Relaxed structures from a DFT study of these cases:
- an O vacancy with added H near the interface of amorphous Al2O3 on amorphous SiO2
- an O vacancy near the interface of amorphous Al2O3 on amorphous SiO2

They can include metastable forms and reference structures, such as a clean host or a free molecule. Learned potentials proposed many of the starting structures, and made any amorphous part.

A periodic cell (Al52HO147Si35, net moment 1 μB), relaxed in r2SCAN:
235
Lattice="11 0 0 0 11 0 0 0 24.3453" pbc="T T T"
Al 2.427 8.452 0.037
Al 5.406 1.016 0.138
Al 2.542 2.92 0.108
O 2.913 6.379 0.184
Si 7.192 7.452 0.272
O 1.079 1.974 0.351
Si 8.943 5.179 0.412
O 4.235 8.735 0.352
O 4.11 2.159 0.492
O 2.425 10.343 0.54
Al 6.042 4.848 0.583
Al 0.911 0.233 0.747
Al 10.553 2.832 0.838
O 7.693 4.37 1.131
O 9.479 1.558 1.184
O 6.127 6.572 1.191
Al 9.923 7.782 1.267
O 8.165 8.339 1.274
O 9.585 6.061 1.649
Al 3.859 10.069 1.571
O 5.203 0.2 1.739
O 2.686 3.725 1.718
O 1.938 8.056 1.703
Al 2.439 6.368 1.926
O 5.479 4.112 2.057
Al 4.208 2.961 2.163
O 10.952 3.57 2.391
O 0.651 10.867 2.493
Al 8.543 1.298 2.576
O 10.613 8.506 2.652
O 7.547 10.855 2.821
O 1.223 5.57 2.895
Al 5.488 6.799 2.93
Al 7.493 9.11 2.864
Al 1.325 9.207 2.939
Al 7.169 4.115 2.994
Al 10.358 5.172 2.989
O 5.895 8.47 2.994
O 7.115 2.286 3.107
Al 1.572 3.733 3.134
O 3.099 9.953 3.134
O 3.744 6.464 3.179
Al 5.975 0.866 3.284
O 4.453 1.984 3.608
O 8.796 4.403 3.679
O 1.677 2.045 3.841
Al 0.35 0.908 3.885
O 6.374 5.585 3.932
O 9.637 1.402 3.967
O 8.489 8.43 4.123
O 2.857 4.1 4.344
O 10.219 6.26 4.348
Al 10.316 7.99 4.39
O 1.066 8.616 4.614
Al 3.884 10.337 4.646
O 5.583 10.853 4.738
Al 3.089 5.774 4.775
Al 3.168 2.366 4.933
Al 9.172 5.149 5.352
O 0.236 10.971 5.439
O 3.005 0.583 5.544
Al 9.49 2.357 5.45
O 10.941 3.305 5.479
O 3.656 8.821 5.462
Al 6.266 5.883 5.755
Al 7.937 8.157 5.797
O 4.426 5.754 5.915
O 8.367 3.574 6.03
O 8.031 6.337 5.996
O 2.006 6.569 6.008
O 6.16 7.69 6.097
Al 2.044 8.369 6.105
O 9.886 8.33 6.217
O 7.949 9.963 6.249
Al 6.429 10.9 6.342
Al 9.709 10.417 6.43
Al 1.607 0.257 6.55
O 3.479 2.983 6.609
O 10.317 5.463 6.721
O 9.47 1.212 6.776
O 6.545 1.508 6.848
Al 4.674 8.283 6.775
O 6.14 4.491 6.968
Al 0.119 3.986 7.066
Al 7.149 3.062 7.176
Al 4.399 4.42 7.275
O 1.752 9.719 7.351
O 5.476 9.788 7.403
Al 9.973 6.911 7.598
O 1.278 1.551 7.689
O 1.654 4.381 7.743
Al 2.152 6.15 7.789
O 3.248 7.942 7.824
O 10.189 10.465 8.166
Al 10.539 1.333 8.312
Al 2.551 2.864 8.267
O 10.193 3.125 8.369
O 0.595 6.991 8.437
O 3.697 5.591 8.517
O 8.862 8.039 8.533
O 4.387 3.263 8.849
O 8.81 5.634 8.763
O 7.391 3.304 8.989
Al 2.624 9.331 8.965
Al 5.887 9.462 9.088
Al 9.104 9.607 9.177
H 7.456 10.153 9.15
Al 9.034 4.004 9.354
Al 7.852 6.906 9.408
O 6.291 7.781 9.544
O 4.301 9.608 9.74
Al 5.812 3.673 9.771
O 1.905 2.77 9.965
O 2.295 10.861 9.984
O 10.768 1.041 10.16
Al 0.747 6.926 10.22
Al 3.66 5.399 10.326
O 1.769 5.494 10.346
O 1.966 8.239 10.354
Al 6.537 0.974 10.538
O 5.555 5.246 10.476
O 8.226 1.176 10.752
Al 1.535 1.252 10.796
O 9.408 9.86 10.828
O 9.748 4.074 10.944
O 7.806 6.696 11.143
O 10.324 7.257 11.113
Al 3.768 10.578 11.144
Si 9.586 0.418 11.155
O 5.862 2.551 11.156
Al 5.89 6.913 11.224
O 4.033 6.951 11.217
Al 1.48 3.942 11.326
O 5.608 10.964 11.714
O 3.307 4.149 11.762
Si 2.877 7.986 11.751
O 3.04 0.965 12.034
Si 9.099 7.062 12.126
O 0.876 2.299 12.205
O 3.425 9.341 12.315
O 7.563 4.055 12.36
Si 9.171 4.282 12.441
O 10.021 0.633 12.688
Si 6.383 3.055 12.667
O 0.847 4.798 12.733
O 1.877 7.23 12.744
O 6.056 7.748 12.754
O 9.325 5.761 13.049
O 8.626 8.243 13.117
Si 5.992 0.23 13.326
Si 10.71 1.968 13.321
O 6.795 1.652 13.365
Si 3.65 4.01 13.367
O 9.673 3.17 13.466
O 5.263 3.889 13.464
Si 1.557 5.902 13.63
Si 3.179 1.064 13.664
Si 7.121 8.424 13.742
O 6.883 10.041 13.875
O 3.065 2.642 14.02
O 4.615 0.465 14.105
O 3.002 5.277 14.14
O 2.099 0.178 14.454
O 0.085 1.664 14.85
O 0.605 6.413 14.803
O 7.064 7.835 15.243
Si 1.049 0.621 15.607
Si 10.945 6.55 16.248
O 0.267 10.367 16.207
O 9.771 5.459 16.492
O 10.303 8.02 16.487
O 1.827 1.364 16.785
Si 6.86 7.91 16.842
O 5.382 7.353 17.199
O 1.129 6.328 17.311
Si 10.675 9.357 17.315
O 7.082 9.483 17.303
O 8.147 1.24 17.621
O 7.777 6.79 17.569
O 1.724 3.786 17.663
Si 8.813 5.577 17.802
O 3.185 8.359 17.914
O 8.158 4.077 18.007
Si 1.875 2.255 18.11
O 9.435 10.023 18.084
Si 7.957 10.642 18.094
Si 1.863 5.275 18.266
O 3.421 5.731 18.274
Si 4.217 7.157 18.274
O 0.694 8.991 18.5
Si 7.998 2.569 18.617
O 3.308 2.026 18.835
O 9.732 6.132 19.028
Si 2.204 9.019 19.009
O 0.751 1.75 19.189
O 2.625 10.54 19.242
O 6.512 2.328 19.252
O 7.279 10.809 19.568
O 1.105 5.25 19.707
O 4.747 7.31 19.816
Si 3.331 0.814 19.913
O 9.055 2.462 19.864
O 4.83 0.437 20.245
Si 6.331 0.991 20.174
Si 10.675 5.77 20.301
O 2.374 8.145 20.36
Si 0.802 1.428 20.797
O 9.72 4.734 21.087
Si 3.714 7.55 21.055
O 2.386 1.254 21.177
Si 9.595 3.163 21.239
O 10.968 0.14 21.273
O 0.032 6.841 21.421
O 0.098 2.65 21.576
O 6.642 1.384 21.679
O 3.42 6.219 21.905
O 4.378 8.642 22.042
O 9.956 8.986 22.126
O 8.6 2.848 22.465
Si 10.125 10.53 22.535
Si 0.061 7.902 22.626
O 8.683 0.228 22.72
Si 7.744 1.528 22.837
O 1.572 8.4 22.908
O 2.542 4.091 23.224
Si 3.469 5.396 23.296
Si 5.11 9.172 23.35
O 5.175 10.745 23.364
O 6.53 8.406 23.536
O 5.003 4.952 23.6
O 8.06 6.271 23.884
O 10.858 10.545 23.955
O 10.564 7.41 24.084
O 6.931 1.75 24.209
O 10.052 4.203 24.212

A periodic cell (Al52HO147Si35, charge +2, net moment 1 μB), relaxed in r2SCAN:
235
Lattice="11 0 0 0 11 0 0 0 24.3453" pbc="T T T"
Al 2.413 8.372 0.029
Al 5.351 0.996 0.12
Al 2.499 2.906 0.126
O 2.881 6.339 0.178
Si 7.115 7.403 0.231
O 1.05 1.939 0.362
Si 8.886 5.138 0.389
O 4.211 8.69 0.354
O 4.068 2.152 0.5
Al 5.993 4.804 0.561
O 2.391 10.27 0.581
Al 0.899 0.196 0.737
Al 10.52 2.79 0.817
O 7.646 4.335 1.132
O 9.443 1.527 1.186
O 6.058 6.531 1.168
Al 9.836 7.763 1.207
O 8.079 8.295 1.238
O 9.549 6.031 1.614
Al 3.845 9.999 1.595
O 5.139 0.192 1.734
O 1.87 7.973 1.68
O 2.63 3.699 1.766
Al 2.391 6.292 1.913
O 5.432 4.097 2.062
Al 4.166 2.935 2.167
O 10.905 3.521 2.39
O 0.625 10.842 2.486
Al 8.505 1.244 2.572
O 10.522 8.508 2.583
Al 7.405 9.074 2.822
O 7.492 10.819 2.787
Al 10.323 5.141 2.948
O 1.161 5.516 2.91
Al 5.429 6.76 2.904
Al 1.27 9.168 2.854
Al 7.111 4.095 2.973
O 5.796 8.447 2.967
O 7.096 2.264 3.109
Al 1.514 3.664 3.196
O 3.681 6.41 3.181
O 3.071 9.858 3.168
Al 5.926 0.856 3.253
O 4.419 1.994 3.632
O 8.755 4.406 3.663
Al 0.331 0.848 3.9
O 1.654 1.984 3.898
O 6.37 5.592 3.922
O 9.607 1.331 3.967
O 8.393 8.354 4.072
O 10.168 6.241 4.314
Al 10.204 7.987 4.31
O 2.737 4.068 4.451
O 0.989 8.522 4.498
Al 3.867 10.278 4.668
O 5.553 10.828 4.682
Al 3.048 5.746 4.788
Al 3.165 2.336 4.993
Al 9.141 5.143 5.346
Al 9.412 2.326 5.419
O 10.855 3.308 5.405
O 0.27 10.873 5.438
O 3.013 0.53 5.598
O 3.572 8.8 5.617
O 4.424 5.697 5.825
Al 6.237 5.92 5.757
Al 7.904 8.19 5.788
O 8.363 3.608 6.038
O 8.024 6.36 6
Al 1.88 8.317 5.961
O 2.004 6.578 6.126
O 7.995 10.02 6.087
Al 6.526 0.016 6.205
O 6.126 7.712 6.164
O 9.857 8.327 6.16
Al 9.723 10.388 6.404
Al 1.612 0.145 6.574
O 9.513 1.193 6.743
O 6.577 1.635 6.659
O 3.543 2.956 6.701
O 10.309 5.444 6.714
Al 4.75 8.517 6.874
Al -0.001 3.893 7.03
O 6.115 4.59 7.041
Al 7.113 3.154 7.171
Al 4.349 4.549 7.278
O 1.714 9.509 7.347
O 5.653 9.98 7.279
Al 9.82 6.872 7.596
O 1.277 1.444 7.699
O 1.558 4.225 7.69
Al 1.846 5.941 7.849
O 10.155 10.426 8.155
Al 10.522 1.279 8.318
Al 2.526 2.801 8.257
O 3.554 5.887 8.338
O 10.135 3.077 8.38
O 0.457 6.96 8.447
O 8.734 8.057 8.465
O 4.033 8.761 8.534
O 8.731 5.659 8.76
O 7.354 3.295 8.983
O 4.265 3.63 9.002
Al 2.453 9.397 9.002
Al 5.701 9.547 8.993
H 7.423 10.235 8.999
Al 8.953 9.638 9.133
Al 8.993 4.017 9.358
Al 7.755 6.952 9.432
O 6.28 7.98 9.672
O 5.27 0.07 9.784
Al 5.844 3.727 9.84
O 1.922 2.72 9.948
O 2.536 10.896 9.94
Al 3.709 5.365 10.141
O 10.838 0.952 10.16
O 1.755 5.465 10.164
Al 0.68 6.896 10.23
O 1.9 8.238 10.283
O 5.639 5.361 10.383
O 8.231 1.153 10.667
Al 6.534 0.905 10.751
Al 1.592 1.232 10.829
O 9.362 9.839 10.782
O 9.748 4.13 10.92
Si 9.588 0.385 11.125
O 4.008 6.892 11.136
O 10.307 7.296 11.148
Al 4.043 10.829 11.14
O 5.889 2.547 11.201
O 7.783 6.75 11.169
Al 1.508 3.956 11.276
Al 5.87 7.016 11.266
Si 2.916 7.994 11.619
O 3.316 4.181 11.699
O 3.692 9.326 11.881
O 5.743 0.027 12.064
O 3.094 0.989 12.085
O 0.894 2.322 12.188
Si 9.067 7.128 12.155
O 7.582 4.075 12.325
Si 9.185 4.341 12.429
O 0.871 4.948 12.589
O 9.994 0.667 12.651
Si 6.406 3.104 12.729
O 1.933 7.386 12.721
O 6.026 7.862 12.793
O 9.303 5.813 13.058
O 8.594 8.319 13.136
Si 10.708 1.989 13.296
Si 3.649 4.088 13.314
O 9.724 3.233 13.439
O 5.262 3.983 13.428
Si 6.064 0.332 13.632
O 6.841 1.78 13.558
Si 1.569 6.012 13.556
Si 3.209 1.146 13.733
Si 7.105 8.484 13.815
O 3.058 2.734 13.999
O 3 5.367 14.059
O 6.904 10.091 14.165
O 4.626 0.599 14.298
O 2.102 0.221 14.433
O 0.592 6.466 14.731
O 0.061 1.652 14.821
O 7.065 7.765 15.255
Si 1.021 0.609 15.586
O 0.254 10.33 16.146
Si 10.926 6.541 16.186
O 9.755 5.44 16.421
O 10.266 7.997 16.455
O 1.777 1.338 16.785
Si 6.855 7.869 16.85
O 1.112 6.299 17.243
O 5.374 7.329 17.207
Si 10.657 9.334 17.271
O 7.078 9.441 17.308
O 8.117 1.207 17.595
O 1.704 3.768 17.633
O 7.764 6.742 17.572
Si 8.803 5.526 17.74
O 8.147 4.029 17.94
O 3.181 8.351 17.913
Si 1.849 2.245 18.097
O 9.435 10.017 18.054
Si 7.947 10.61 18.079
Si 1.851 5.263 18.215
O 3.406 5.716 18.234
Si 4.201 7.138 18.269
O 0.678 8.959 18.452
Si 7.973 2.538 18.578
O 3.281 2.002 18.817
O 9.723 6.05 18.978
Si 2.175 9 18.991
O 0.723 1.767 19.193
O 6.494 2.3 19.235
O 2.569 10.525 19.251
O 7.276 10.786 19.559
O 1.116 5.255 19.672
O 9.028 2.458 19.836
O 4.709 7.278 19.822
Si 3.307 0.793 19.896
Si 6.305 0.956 20.144
O 4.806 0.397 20.21
Si 10.677 5.747 20.248
O 2.324 8.119 20.345
Si 0.79 1.415 20.787
Si 3.66 7.518 21.04
O 9.757 4.712 21.08
O 2.371 1.249 21.17
Si 9.556 3.146 21.214
O 10.959 0.115 21.264
O 10.98 6.862 21.347
O 0.034 2.586 21.606
O 6.593 1.351 21.66
O 3.363 6.188 21.897
O 4.286 8.618 22.049
O 9.916 8.995 22.107
O 8.52 2.872 22.424
Si 10.099 10.541 22.525
Si 0.011 7.878 22.581
O 8.673 0.262 22.713
Si 7.69 1.534 22.811
O 1.512 8.353 22.924
O 2.47 4.068 23.239
Si 3.423 5.355 23.274
Si 5.059 9.141 23.331
O 5.132 10.713 23.363
O 6.473 8.357 23.485
O 4.949 4.891 23.584
O 7.985 6.211 23.863
O 10.444 7.377 24.011
O 10.823 10.526 23.951
O 6.879 1.74 24.19
O 10.003 4.157 24.205

A periodic cell (Al52HO147Si35, charge -1), relaxed in r2SCAN:
235
Lattice="11 0 0 0 11 0 0 0 24.3453" pbc="T T T"
Al 2.417 8.465 0.048
Al 5.392 1.02 0.145
Al 2.526 2.921 0.119
O 2.903 6.374 0.194
O 1.062 1.974 0.346
Si 7.184 7.458 0.282
O 4.227 8.736 0.349
Si 8.929 5.183 0.419
O 4.096 2.163 0.496
O 2.428 10.348 0.545
Al 6.025 4.853 0.593
Al 0.911 0.234 0.758
Al 10.535 2.834 0.84
O 7.677 4.375 1.131
O 9.452 1.563 1.168
O 6.114 6.576 1.19
Al 9.912 7.786 1.288
O 8.157 8.345 1.278
Al 3.862 10.062 1.589
O 5.197 0.204 1.74
O 2.662 3.719 1.724
O 9.577 6.063 1.651
O 1.927 8.061 1.707
Al 2.425 6.372 1.938
O 5.461 4.113 2.058
Al 4.187 2.968 2.177
O 10.936 3.575 2.384
O 0.647 10.867 2.497
Al 8.534 1.308 2.578
O 10.606 8.514 2.666
O 7.54 10.864 2.82
O 1.206 5.57 2.894
Al 5.473 6.812 2.938
Al 7.478 9.12 2.877
Al 7.155 4.126 3.008
Al 10.341 5.174 3.003
O 5.871 8.488 2.958
Al 1.319 9.204 2.96
O 7.102 2.295 3.101
Al 1.549 3.733 3.15
O 3.088 9.954 3.141
O 3.73 6.469 3.179
Al 5.963 0.873 3.299
O 4.437 1.984 3.61
O 8.784 4.413 3.68
Al 0.34 0.894 3.903
O 9.643 1.43 3.949
O 1.653 2.048 3.857
O 6.361 5.595 3.921
O 8.47 8.417 4.117
O 2.853 4.1 4.333
O 10.212 6.273 4.348
Al 10.307 8.002 4.414
O 1.067 8.609 4.628
Al 3.868 10.333 4.661
O 5.563 10.843 4.724
Al 3.079 5.773 4.787
Al 3.156 2.367 4.944
Al 9.485 2.396 5.43
Al 9.181 5.17 5.374
O 0.221 10.958 5.444
O 2.985 0.584 5.546
O 10.914 3.389 5.455
O 3.648 8.817 5.466
Al 6.255 5.891 5.757
Al 7.923 8.165 5.806
O 4.42 5.741 5.903
O 8.372 3.609 6.036
O 8.012 6.345 5.984
O 1.997 6.563 6.009
O 6.14 7.699 6.071
Al 2.046 8.365 6.137
O 9.87 8.354 6.22
O 7.924 9.978 6.203
Al 6.41 10.91 6.344
Al 9.667 10.43 6.467
Al 1.588 0.253 6.561
O 3.468 2.988 6.609
O 9.487 1.245 6.735
O 6.551 1.553 6.709
O 10.315 5.513 6.743
Al 4.681 8.312 6.794
O 6.131 4.498 6.958
Al 0.089 4.013 7.079
Al 7.146 3.077 7.162
Al 4.395 4.427 7.286
O 1.729 9.723 7.37
O 5.462 9.807 7.397
Al 9.975 6.962 7.641
O 1.25 1.554 7.683
O 1.637 4.382 7.742
Al 2.141 6.148 7.794
O 3.233 7.951 7.802
O 9.983 10.508 8.225
Al 10.5 1.32 8.326
Al 2.534 2.864 8.262
O 10.177 3.125 8.375
O 0.611 7.008 8.444
O 3.692 5.611 8.506
O 8.835 8.075 8.535
O 8.834 5.641 8.776
O 4.351 3.292 8.854
O 7.38 3.308 8.969
Al 2.685 9.336 8.969
Al 6.023 9.449 9.097
H 5.691 0.921 9.202
Al 8.715 9.717 9.194
Al 9.016 4.005 9.362
Al 7.846 6.909 9.381
O 6.23 7.645 9.467
O 4.379 9.568 9.729
Al 5.797 3.603 9.788
O 2.383 10.88 9.947
O 1.907 2.774 9.959
O 10.831 1.008 10.161
Al 0.769 6.95 10.223
Al 3.674 5.376 10.312
O 1.78 5.497 10.345
O 1.999 8.25 10.36
Al 6.613 0.93 10.486
O 5.548 5.185 10.496
O 8.3 1.223 10.709
Al 1.577 1.24 10.779
O 9.369 9.852 10.802
O 9.724 4.069 10.955
Si 9.621 0.388 11.127
O 7.826 6.708 11.125
O 10.367 7.254 11.147
Al 3.854 10.577 11.105
O 5.93 2.527 11.189
O 4.044 6.923 11.213
Al 5.897 6.877 11.182
Al 1.489 3.94 11.32
Si 2.92 7.99 11.745
O 5.661 10.971 11.703
O 3.309 4.127 11.765
O 3.072 0.95 12.016
Si 9.113 7.065 12.115
O 0.905 2.296 12.2
O 3.478 9.349 12.294
O 7.571 4.071 12.445
Si 9.177 4.285 12.459
O 10.044 0.622 12.669
Si 6.41 3.032 12.688
O 0.862 4.811 12.724
O 6.062 7.714 12.728
O 1.932 7.246 12.767
O 9.34 5.769 13.053
O 8.631 8.232 13.124
Si 6.024 0.222 13.307
Si 10.729 1.956 13.297
O 6.839 1.635 13.4
Si 3.658 3.979 13.365
O 9.712 3.172 13.472
O 5.265 3.841 13.486
Si 3.204 1.043 13.642
Si 1.589 5.903 13.617
Si 7.116 8.401 13.715
O 6.878 10.014 13.879
O 3.061 2.614 14.022
O 4.643 0.46 14.089
O 3.016 5.25 14.145
O 2.131 0.15 14.445
O 0.103 1.639 14.83
O 0.641 6.406 14.805
O 7.043 7.808 15.226
Si 1.075 0.606 15.579
Si 10.965 6.541 16.236
O 0.299 10.354 16.201
O 9.791 5.45 16.491
O 10.317 8.008 16.481
O 1.841 1.356 16.768
Si 6.859 7.894 16.819
O 5.388 7.334 17.213
O 1.133 6.323 17.321
Si 10.687 9.35 17.299
O 7.085 9.469 17.285
O 8.152 1.233 17.603
O 7.786 6.782 17.553
O 1.713 3.775 17.673
Si 8.825 5.574 17.792
O 3.182 8.333 17.913
O 8.17 4.072 17.998
Si 1.875 2.238 18.094
O 9.44 10.018 18.058
Si 7.96 10.631 18.067
Si 1.86 5.264 18.272
O 3.421 5.711 18.287
Si 4.218 7.138 18.28
O 0.693 8.988 18.501
Si 8.006 2.561 18.599
O 3.307 2.019 18.827
O 9.73 6.132 19.029
Si 2.204 9.006 19.002
O 0.754 1.716 19.171
O 6.52 2.321 19.235
O 2.644 10.524 19.224
O 7.281 10.799 19.543
O 1.099 5.245 19.715
O 9.063 2.451 19.848
O 4.741 7.299 19.824
Si 3.336 0.802 19.899
O 4.837 0.436 20.233
Si 6.34 0.982 20.155
Si 10.668 5.764 20.306
O 2.369 8.142 20.362
Si 0.803 1.419 20.783
O 9.702 4.725 21.077
Si 3.708 7.548 21.063
O 2.385 1.231 21.163
Si 9.603 3.151 21.224
O 10.946 0.154 21.278
O 0.023 6.823 21.44
O 0.12 2.666 21.54
O 6.66 1.372 21.657
O 3.41 6.22 21.915
O 4.377 8.646 22.039
O 9.967 8.984 22.118
O 8.626 2.81 22.455
Si 10.12 10.524 22.543
Si 0.06 7.897 22.637
O 8.666 0.195 22.739
Si 7.742 1.51 22.834
O 1.574 8.392 22.91
O 2.534 4.089 23.228
Si 3.46 5.396 23.307
Si 5.104 9.177 23.353
O 5.17 10.751 23.361
O 6.524 8.411 23.539
O 4.996 4.953 23.6
O 8.056 6.282 23.888
O 10.865 10.545 23.954
O 10.559 7.43 24.099
O 6.912 1.757 24.188
O 10.032 4.205 24.207

A periodic cell (Al52HO147Si35, charge -1), relaxed in r2SCAN:
235
Lattice="11 0 0 0 11 0 0 0 24.3453" pbc="T T T"
Al 5.398 1.027 0.13
Al 2.499 2.904 0.117
Al 2.385 8.484 0.053
O 2.877 6.372 0.221
O 1.018 1.972 0.318
Si 7.146 7.465 0.286
O 4.187 8.772 0.33
Si 8.883 5.188 0.436
O 4.091 2.167 0.475
O 2.37 10.364 0.538
Al 5.974 4.864 0.606
Al 0.836 0.236 0.732
Al 10.499 2.834 0.832
O 7.626 4.38 1.136
O 9.444 1.537 1.173
O 6.073 6.586 1.196
Al 9.879 7.773 1.29
O 8.126 8.347 1.28
Al 3.811 10.099 1.577
O 5.169 0.215 1.73
O 2.624 3.665 1.736
O 9.527 6.059 1.674
O 1.905 8.083 1.715
Al 2.386 6.394 1.953
O 5.415 4.114 2.068
Al 4.161 2.945 2.174
O 10.903 3.564 2.385
O 0.596 10.885 2.483
Al 8.497 1.309 2.572
O 10.565 8.518 2.658
O 7.505 10.866 2.822
O 1.173 5.561 2.885
Al 5.433 6.823 2.943
Al 7.448 9.123 2.876
Al 7.112 4.128 3.015
Al 10.305 5.16 3.015
O 5.841 8.495 2.968
Al 1.273 9.227 2.951
O 7.063 2.293 3.097
O 3.049 9.997 3.138
Al 1.521 3.731 3.156
O 3.694 6.475 3.191
Al 5.931 0.865 3.305
O 4.402 1.974 3.618
O 8.741 4.403 3.689
Al 0.295 0.91 3.891
O 1.606 2.062 3.901
O 6.318 5.601 3.922
O 9.597 1.443 3.95
O 8.439 8.438 4.125
O 2.835 4.099 4.342
O 10.178 6.267 4.358
Al 10.263 7.998 4.412
O 1.011 8.62 4.608
Al 3.835 10.346 4.669
Al 3.05 5.771 4.798
O 5.535 10.862 4.756
Al 3.132 2.375 4.965
Al 9.426 2.427 5.418
O 10.825 3.468 5.442
Al 9.147 5.162 5.389
O 3.592 8.804 5.425
O 0.183 10.976 5.427
O 2.96 0.596 5.568
Al 6.231 5.904 5.751
Al 7.894 8.184 5.816
O 4.383 5.806 5.936
O 8.294 3.603 6.044
O 7.981 6.358 5.974
O 1.913 6.535 5.969
O 6.115 7.715 6.073
Al 1.984 8.343 6.095
O 9.824 8.36 6.226
O 7.888 9.998 6.234
Al 9.643 10.461 6.432
Al 6.356 10.905 6.402
Al 1.545 0.262 6.559
O 3.468 3.014 6.634
O 9.448 1.275 6.726
Al 4.607 8.256 6.744
O 10.233 5.526 6.79
O 6.497 1.525 6.878
O 6.104 4.512 6.932
Al 0.053 4.049 7.08
Al 7.094 3.084 7.216
Al 4.398 4.445 7.331
O 1.675 9.705 7.315
O 5.343 9.783 7.39
O 1.21 1.61 7.64
O 1.61 4.41 7.727
Al 9.89 6.971 7.679
O 3.11 7.87 7.718
Al 2.11 6.172 7.787
Al 2.516 2.899 8.246
O 10.073 10.538 8.167
Al 10.469 1.387 8.295
O 10.122 3.187 8.378
O 3.676 5.618 8.527
O 0.539 7.017 8.465
O 8.757 8.132 8.539
O 8.72 5.739 8.834
O 4.405 3.307 8.897
Al 2.603 9.3 8.899
O 7.33 3.39 9.013
H 7.31 10.246 9.043
Al 8.867 9.753 9.147
Al 5.366 9.53 9.167
Al 8.967 4.083 9.382
Al 7.734 7.036 9.446
O 6.167 7.918 9.657
O 2.263 10.922 9.809
O 5.259 0.222 9.884
O 1.9 2.84 9.932
Al 5.798 3.652 9.912
O 10.818 1.089 10.122
Al 0.718 6.973 10.24
Al 3.693 5.454 10.33
O 1.787 5.561 10.339
O 8.302 1.3 10.439
O 1.935 8.281 10.369
O 5.575 5.283 10.543
Al 6.638 0.888 10.731
Al 1.548 1.307 10.729
O 9.364 9.948 10.783
Al 3.761 10.692 10.782
O 9.71 4.163 10.969
Si 9.573 0.508 11.053
O 7.782 6.841 11.194
O 4.04 6.991 11.249
O 10.335 7.351 11.181
O 5.972 2.503 11.32
Al 1.514 4.006 11.307
Al 5.884 7.013 11.335
O 3.34 4.178 11.742
Si 2.925 8.098 11.713
O 3.105 1.006 11.865
O 6.546 10.798 12.046
O 3.595 9.481 12.063
O 0.911 2.358 12.168
Si 9.085 7.189 12.17
O 7.61 4.092 12.495
Si 9.203 4.387 12.491
O 9.907 0.809 12.601
O 0.899 4.939 12.681
Si 6.464 3.057 12.833
O 2.015 7.392 12.845
O 6.053 7.803 12.911
O 9.323 5.876 13.081
O 8.613 8.352 13.194
Si 10.732 2.043 13.27
Si 3.687 4.011 13.345
Si 3.29 1.038 13.496
O 9.817 3.324 13.52
O 5.291 3.927 13.514
Si 6.291 0.235 13.551
Si 1.641 5.994 13.613
O 6.92 1.765 13.702
O 4.732 0.477 13.915
O 3.118 2.603 13.923
Si 7.134 8.454 13.913
O 3.037 5.272 14.129
O 2.199 0.147 14.3
O 6.887 10.013 14.414
O 0.15 1.605 14.757
O 0.696 6.428 14.83
O 7.161 7.671 15.342
Si 1.155 0.571 15.464
O 0.363 10.326 16.097
Si 0.013 6.512 16.264
O 9.809 5.45 16.491
O 10.395 7.986 16.522
O 1.946 1.307 16.653
Si 6.908 7.799 16.924
O 5.439 7.193 17.267
Si 10.752 9.376 17.251
O 1.153 6.209 17.359
O 7.097 9.375 17.401
O 8.151 1.182 17.582
O 1.625 3.647 17.714
O 7.845 6.731 17.703
Si 8.885 5.512 17.827
O 3.146 8.084 17.842
Si 1.878 2.098 18.039
O 8.225 4.01 17.968
O 9.487 10.026 17.995
Si 7.986 10.587 18.084
Si 1.873 5.132 18.298
O 3.457 5.514 18.279
Si 4.228 6.958 18.28
O 0.777 9.099 18.459
Si 8.039 2.511 18.575
O 3.288 1.952 18.832
Si 2.296 8.936 18.904
O 0.758 1.412 19.028
O 2.981 10.38 18.976
O 9.81 5.99 19.078
O 6.548 2.309 19.208
O 7.338 10.802 19.574
Si 3.398 0.671 19.823
O 9.095 2.391 19.826
O 1.177 5.16 19.772
O 4.697 7.193 19.832
Si 6.394 0.999 20.169
O 4.89 0.475 20.304
O 2.375 8.174 20.334
Si 10.734 5.642 20.365
Si 0.782 1.202 20.658
O 2.332 0.87 21.048
Si 3.681 7.537 21.061
O 10.761 0.103 21.233
Si 9.726 3.011 21.2
O 9.779 4.598 21.153
O 0.285 2.575 21.335
O 0.07 6.719 21.49
O 6.749 1.463 21.644
O 3.353 6.237 21.943
O 4.381 8.645 22.009
O 9.954 8.873 22.111
O 8.91 2.529 22.503
Si 10.029 10.421 22.529
Si 0.071 7.827 22.652
O 8.526 10.968 22.782
Si 7.797 1.406 22.856
O 1.568 8.377 22.905
O 2.498 4.091 23.245
Si 3.42 5.4 23.325
Si 5.079 9.192 23.333
O 5.165 10.766 23.335
O 6.488 8.414 23.544
O 4.96 4.96 23.603
O 8.027 6.293 23.899
O 10.822 10.523 23.911
O 10.579 7.392 24.13
O 6.943 1.728 24.184
O 9.979 4.21 24.22
